Calculated properties

Compound	Space group	Case	Theory	Remark	Result	observed
rhombohedral V₂Cr₃Ru	R3̄m	same cell size and shape as Ta₂Cr₃Ru	LDA	-	magnetic moment 0.00 μB/atom	-
cubic CuNi₃S₄	P4̄3m	-	PET-OMat-S (machine-learned potential)	-	longitudinal speed of sound in a polycrystal 3.766 km/s; transverse speed of sound in a polycrystal 2.036 km/s; elastic Debye temperature 267.1 K	-
monoclinic ordered InSbS₁.₅Te₁.₅	P2/m	-	LDA	-	density of states within about 0.2 eV of the Fermi level 0.238 states/eV per atom	-
tetragonal Ti₂AuAg	I4/mmm	-	AM05	-	density of states within about 0.2 eV of the Fermi level 1.317 states/eV per atom; mean Fermi velocity 3.722 10⁵ m/s	-
orthorhombic ordered Ta₀.₅Nb₀.₅Pd₂	Cmmm	+2% (001) biaxial strain, out-of-plane dimension fixed	PBEsol	-	calculated band gap 0.00 eV	-
orthorhombic Ti₂Pd₃NiGe₃	Amm2	biaxially strained by -2.25% in the (001) plane	LDA	-	density of states within about 0.2 eV of the Fermi level 0.947 states/eV per atom	-
orthorhombic ordered In₀.₅Ga₀.₅Se	Imma	-	HISS	-	calculated band gap 0.00 eV	-
hexagonal ZnS	P6₃mc	-	GLLB-SC	-	calculated smallest direct gap 3.565 eV	ZnS (zincblende, F-43m): band gap 3.8 eV (direct)
tetragonal RhNi₃Cu₄	I4/mmm	at 10 gigapascals	r2SCAN	-	change in volume -4.479 %	-
trigonal Pt₃Ir₂Co₅	P3m1	biaxially strained by +2.25% in the (0001) plane	PBEsol	doubtful	energy relative to the unstrained cell 19.43 meV/atom	-
cubic TaMn₄Au	F4̄3m	-	MACE-MPA-0 (machine-learned potential)	-	lowest optical phonon at the zone centre (negative if imaginary) 63.81 cm⁻¹	-
tetragonal AgScTe₂	I4̄2d	-	SCAN	doubtful: it includes the strain energy of another functional's geometry	formation energy -0.73 eV/atom	-
hexagonal NbSe	P6̄m2	-	PBEsol	-	formation energy -0.67 eV/atom	-
Zr2VCo2Cu	P1	-	r2SCAN	-	density of states within about 0.4 eV of the Fermi level 1.007 states/eV per atom; energy relative to the C2/m order -5.149 meV/atom	-
NbVZr2Ti4As4	Amm2	-	MACE-MPA-0 (machine-learned potential)	-	bulk modulus 147 GPa	-
Ti2Co3Ni2Al3	P4mm	at 4 GPa	PBEsol	-	density of states within about 0.2 eV of the Fermi level 0.773 states/eV per atom	-
trigonal TiSi₃NbC₅	P3m1	ε_[0001] = +1%, uniaxial	GAM	-	volume 11.7 Å³/atom	-
rhombohedral NaIn₂TiCl₆	R3̄	-	r2SCAN	-	density of states within about 0.2 eV of the Fermi level 0.510 states/eV per atom; spin polarisation near the Fermi level 100 %; largest spin moment on one atom 0.905 μB	-
tetragonal FeRh₄CuGa₂	P4/mmm	-	PET-OMat-S (machine-learned potential)	-	bulk modulus 189 GPa	-
orthorhombic K₂LiBi	Cmcm	-	PBEsol	-	bulk modulus 14 GPa	-
tetragonal AuCu₂In₂	I4mm	-	optB88-vdW	-	density of states within about 0.2 eV of the Fermi level 0.350 states/eV per atom	-
tetragonal LaGeO₂Br	I4mm	-	r2SCAN	-	volume 19.5 Å³/atom	-
Lu4ZrSn3O14	R-3m	-	r2SCAN	-	electron effective mass 0.38 m_e	-
trigonal SiC	P3m1	ε_[11̄00] = -1%, uniaxial	mBJ	-	onset of strong absorption (10 per μm) 5.570 eV; reflectance at 589 nm 18.61 %; refractive index at 589 nm 2.517; extinction coefficient at 589 nm 0.000; refractive index at 193 nm 3.783; extinction coefficient at 193 nm 0.713	unstrained SiC (hexagonal, P63mc): refractive index 2.75 (single crystal, at 413.3 nm, 298 K)
tetragonal TiTaO₄	I4̄m2	biaxially strained by +0.8% in the (001) plane	MACE-MPA-0 (machine-learned potential)	-	volume 12.6 Å³/atom	-
SiC2N4	Pn-3m	-	HSE06	-	onset of strong absorption (10 per μm) 5.767 eV; reflectance at 589 nm 5.372 %; refractive index at 589 nm 1.603; extinction coefficient at 589 nm 0.000; refractive index at 193 nm 2.398; extinction coefficient at 193 nm 1.323	-
CoCuAs	F-43m	-	PBEsol	-	bulk modulus 157 GPa	-
tetragonal Ca₂HfSe₄	I4/mmm	-	r2SCAN	-	calculated smallest direct gap 0.668 eV	-
AuSbTe2	Cmmm	-	PET-MAD-S 1.6 (machine-learned potential)	-	bulk modulus 62 GPa	-
monoclinic Nb₂V₂Pt	Pm	Pm configuration, 52% heteroatomic pairs	AM05	-	density of states within about 0.4 eV of the Fermi level 1.131 states/eV per atom	-
hexagonal V₂InN	P6₃/mmc	-	SevenNet-0 (machine-learned potential)	-	lowest optical phonon at the zone centre (negative if imaginary) 45.05 cm⁻¹	-
rhombohedral In₂Al₅P₅N₂	R3m	-	MACE-MPA-0 (machine-learned potential)	-	volume 19.3 Å³/atom	-